Task: estimate the r2SCAN result for CuRh in P-3m1.
Answer: lowest optical phonon at the zone centre (negative if imaginary) 79.54 cm⁻¹